First-principles data

Q: What does r2SCAN give for Rh2NiFe7Ta2 [Pm] (dopants far apart)?
A: The electronic DOS in a window of about ±0.4 eV centered on the Fermi energy is 0.789 states/eV per atom, the spin polarisation in the vicinity of the Fermi level is -43.59 %, the total spin moment per cell is 35.48 Bohr magnetons and the maximum site-projected spin moment is 2.677 Bohr magnetons.

Q: What does r2SCAN+D4 give for the point defect v_{Au} (q = 0) in GaZn2AuBa [I4mm] (25-atom supercell)?
A: The electronic DOS in a window of about ±0.4 eV centered on the Fermi energy is 0.449 states/eV per atom.

Task: estimate the HSE06 result for TaRuRh2 [P4/mmm].
Answer: electronic DOS in a window of about ±0.4 eV centered on the Fermi energy 0.496 states/eV per atom

Task: estimate the BEEF-vdW result for the point defect B_{N} (next to 3 Hf, 2 Ti and 1 Zr) in Ti2ZrHf5N4 [P1] (substitution level 1/12).
Answer: electronic DOS in a window of about ±0.4 eV centered on the Fermi energy 0.483 states/eV per atom

Task: estimate the OFR2 result for NbCs2Br2I4 [I4/mmm].
Answer: electronic DOS in a window of about ±0.4 eV centered on the Fermi energy 0.804 states/eV per atom

Task: estimate the PBEsol result for Sc2Cu6Ge [C2/m].
Answer: electronic DOS in a window of about ±0.4 eV centered on the Fermi energy 0.542 states/eV per atom

Q: What does PBEsol give for Lu substituting for La (site 2 of 2) in La3Pt2Ge4 [C2/m] (16.7% Lu)?
A: The electronic DOS in a window of about ±0.4 eV centered on the Fermi energy is 0.514 states/eV per atom.

Task: estimate the optB86b-vdW result for PtIrBaO6 [P312].
Answer: electronic DOS in a window of about ±0.4 eV centered on the Fermi energy 0.507 states/eV per atom, spin polarisation in the vicinity of the Fermi level -4.62 % and maximum site-projected spin moment 1.143 Bohr magnetons

Q: What does r2SCAN+rVV10 give for the point defect v_{Sn} (q = 0) (site 1 of 2) in Sn3Co2La9 [P-3m1] (28-atom supercell)?
A: The electronic DOS in a window of about ±0.4 eV centered on the Fermi energy is 0.977 states/eV per atom.

Q: What does PBEsol give for the point defect Cd_{Al} (site 3 of 3) in Al5Ag4Ca2 [Fmmm] (substitution level 1/15)?
A: The electronic DOS in a window of about ±0.4 eV centered on the Fermi energy is 0.318 states/eV per atom.

Q: What does HSE06+D3(BJ) give for the point defect Va_{S} (q = 0) (next to 2 Nb and 1 V) in V2WNbS8 [Pmm2] (24-atom supercell)?
A: The electronic DOS in a window of about ±0.4 eV centered on the Fermi energy is 0.163 states/eV per atom, the spin polarisation in the vicinity of the Fermi level is -42.72 %, the total spin moment per cell is 3.999 Bohr magnetons and the maximum site-projected spin moment is 1.266 Bohr magnetons.

Task: estimate the AM05 result for GaZnMoTa2 [Pmc21].
Answer: electronic DOS in a window of about ±0.4 eV centered on the Fermi energy 0.371 states/eV per atom

Q: What does r2SCAN give for the point defect Re_{Mn} (next to 6 Al and 6 Mn) in gamma2-Al8Mn5 (substitution level 1/10)?
A: The electronic DOS in a window of about ±0.4 eV centered on the Fermi energy is 0.494 states/eV per atom, the spin polarisation in the vicinity of the Fermi level is -19.30 %, the total spin moment per cell is 26.25 Bohr magnetons and the maximum site-projected spin moment is 3.261 Bohr magnetons.

Task: estimate the SCAN+rVV10 result for the point defect La_{Mg} (q = 0) in La2MgGe2 [P4/mbm] (30-atom supercell).
Answer: electronic DOS in a window of about ±0.4 eV centered on the Fermi energy 0.446 states/eV per atom

Task: estimate the TASK result for the point defect v_{Fr} (q = 0) in CuFr2F5 [P4/mmm] (32-atom supercell).
Answer: electronic DOS in a window of about ±0.4 eV centered on the Fermi energy 0.266 states/eV per atom, spin polarisation in the vicinity of the Fermi level 67.81 %, total spin moment per cell 4.499 Bohr magnetons and maximum site-projected spin moment 0.696 Bohr magnetons

Q: What does r2SCAN+rVV10 give for Pd4HfMg3 [P4/mmm]?
A: The electronic DOS in a window of about ±0.4 eV centered on the Fermi energy is 0.461 states/eV per atom.

Task: estimate the r2SCAN result for Hf2VS6 [P-31m].
Answer: electronic DOS in a window of about ±0.4 eV centered on the Fermi energy 0.343 states/eV per atom, spin polarisation in the vicinity of the Fermi level 82.43 % and maximum site-projected spin moment 1.199 Bohr magnetons

Task: estimate the r2SCAN+rVV10 result for the point defect Al_{Mn} (q = 0) (site 2 of 2) in Al5CuMn4 [P4/mmm] (40-atom supercell).
Answer: electronic DOS in a window of about ±0.4 eV centered on the Fermi energy 0.442 states/eV per atom, spin polarisation in the vicinity of the Fermi level -23.98 %, total spin moment per cell 40.52 Bohr magnetons and maximum site-projected spin moment 3.058 Bohr magnetons

Q: What does HSE06 give for the point defect v_{Sr} (q = 0) in SnPt3Sr2 [R-3m] (24-atom supercell)?
A: The electronic DOS in a window of about ±0.4 eV centered on the Fermi energy is 0.341 states/eV per atom.

Task: estimate the PBEsol result for the point defect Pd_{Fe} (q = 0) (next to 2 Fe, 4 Ni, 4 Pd and 2 Pt) in Ni2Pd2PtFe3 [Cm] (32-atom supercell).
Answer: electronic DOS in a window of about ±0.4 eV centered on the Fermi energy 0.921 states/eV per atom, spin polarisation in the vicinity of the Fermi level -46.67 %, total spin moment per cell 40.63 Bohr magnetons and maximum site-projected spin moment 3.097 Bohr magnetons

Q: What does r2SCAN give for the point defect Cd_{Ag} (site 3 of 3) in CuAg [R-3m] (doped with 20% cadmium)?
A: The electronic DOS in a window of about ±0.4 eV centered on the Fermi energy is 0.275 states/eV per atom.

Task: estimate the HSE06 result for the point defect Ga_{i} (q = 0) in GaCu2AuTe4 [I-42m] (32-atom supercell).
Answer: electronic DOS in a window of about ±0.4 eV centered on the Fermi energy 0.378 states/eV per atom

Q: What does AM05 give for the point defect v_{Sn} (q = 0) in SnAu2Ca5 [Fmmm] (32-atom supercell)?
A: The electronic DOS in a window of about ±0.4 eV centered on the Fermi energy is 0.696 states/eV per atom.

Task: estimate the HSE06 result for TaNbMo6 [P4/mmm].
Answer: electronic DOS in a window of about ±0.4 eV centered on the Fermi energy 0.409 states/eV per atom

Q: What does vdW-DF-C09 give for BaMo2O6 [P-31m]?
A: The electronic DOS in a window of about ±0.4 eV centered on the Fermi energy is 0.493 states/eV per atom, the spin polarisation in the vicinity of the Fermi level is 39.64 % and the maximum site-projected spin moment is 0.734 Bohr magnetons.

Q: What does r2SCAN give for NbTaTi2O8 [Immm]?
A: The electronic DOS in a window of about ±0.4 eV centered on the Fermi energy is 0.379 states/eV per atom, the spin polarisation in the vicinity of the Fermi level is 73.57 % and the maximum site-projected spin moment is 0.508 Bohr magnetons.

Task: estimate the r2SCAN result for Bi substituting for Co in delafossite PdCoO2 [R-3m] (25% Bi).
Answer: electronic DOS in a window of about ±0.4 eV centered on the Fermi energy 0.469 states/eV per atom

Task: estimate the PBEsol result for Al12Nb3Ta [P2/m].
Answer: electronic DOS in a window of about ±0.4 eV centered on the Fermi energy 0.176 states/eV per atom

Task: estimate the HSE12s result for a neutral Pt-on-Ca antisite in CaPt2Ga2 [P4/nmm] (30-atom cell).
Answer: electronic DOS in a window of about ±0.4 eV centered on the Fermi energy 0.327 states/eV per atom

Q: What does PBEsol give for the point defect Pd_{Pt} (next to 12 Pt) in SnPt7 [Fm-3m] (substitution level 1/28)?
A: The electronic DOS in a window of about ±0.4 eV centered on the Fermi energy is 0.985 states/eV per atom.

Task: estimate the vdW-DF2 result for NiCu [Pnma].
Answer: electronic DOS in a window of about ±0.4 eV centered on the Fermi energy 1.271 states/eV per atom, spin polarisation in the vicinity of the Fermi level -2.38 % and maximum site-projected spin moment 0.032 Bohr magnetons

Q: What does HSE06 give for the point defect Mn_{Sc} in BiRuSc2 [P4/mmm] (substitution level 1/16)?
A: The electronic DOS in a window of about ±0.4 eV centered on the Fermi energy is 0.252 states/eV per atom, the spin polarisation in the vicinity of the Fermi level is 2.19 %, the total spin moment per cell is 4.896 Bohr magnetons and the maximum site-projected spin moment is 4.444 Bohr magnetons.